Calculated properties

In2GaAlN4 (P3m1), Cd(Al) defect, 1 in every 4 substituted; PBEsol (remark: doubtful); total magnetization of the cell 0.136 μ_B; largest single-site spin moment (m_max) 0.026 μ_B
Tl2Ga2STe3 (Cmcm); MACE-MPA-0 (machine-learned potential); enthalpy of formation -0.44 eV atom⁻¹